HSE06@PBE gives As substituting for S in a sheet of GaS (1 in 18) a theoretical largest gap near E_F of 2.187 eV, a theoretical ε(lowest unoccupied) − ε(highest occupied) of 0.784 eV and a largest single-site spin moment (m_max) of 0.187 Bohr magnetons.
HSEsol gives the hafnium tin sulfide HfSnS4 (No. 164) a theoretical largest gap near E_F of 1.621 eV and a theoretical ε(lowest unoccupied) − ε(highest occupied) of 1.621 eV.
PBE0 gives neutral interstitial O in indium aluminum antimonide In5AlSb6 (No. 25) (24-atom cell) a theoretical largest gap near E_F of 1.468 eV and a theoretical ε(lowest unoccupied) − ε(highest occupied) of 1.468 eV.
PBE gives a neutral vacant Si site (site 2 of 5) in GeSi5N8 (No. 6) (28-atom cell) a theoretical largest gap near E_F of 3.298 eV and a theoretical ε(lowest unoccupied) − ε(highest occupied) of 0.000 eV.
PBEsol predicts that a neutral Sn-on-Ge antisite in Mg2SnGeO6 (R3) (40-atom cell) has a theoretical largest gap near E_F of 3.152 eV and a theoretical ε(lowest unoccupied) − ε(highest occupied) of 3.152 eV.
PBEsol predicts that an Y atom occupying a Zr lattice site (site 2 of 2) in hafnium zirconium oxide HfZr3O8 (No. 25) (1 in 6) has a theoretical largest gap near E_F of 4.034 eV and a theoretical ε(lowest unoccupied) − ε(highest occupied) of 0.000 eV.
vdW-DF-cx gives a Ni atom occupying a Sn lattice site in barium titanium tin oxide Ba2TiSnO6 (No. 99) (1 in 4) a theoretical largest gap near E_F of 1.613 eV and a theoretical ε(lowest unoccupied) − ε(highest occupied) of 0.416 eV.
PBEsol+D3 gives a Li atom occupying a Zn lattice site in beryllium zinc oxide BeZnO2 (No. 156) (1 in 9) a theoretical largest gap near E_F of 2.475 eV and a theoretical ε(lowest unoccupied) − ε(highest occupied) of 0.000 eV.